First-principles data

Within DFT-PBEsol, GeSiO₄ (I4₁md) (-0.5% uniaxial deformation along [110]) is found to have a length of lattice vector a of 6.088 angstrom, a lattice constant c of 5.580 angstrom, a mass density of 5.290 g cm⁻³, an average nearest-neighbour interatomic distance of 1.791 angstrom, a shortest Si–neighbor distance in the first coordination shell of 1.767 angstrom and a first-shell Si bond distance (max.) of 1.857 angstrom.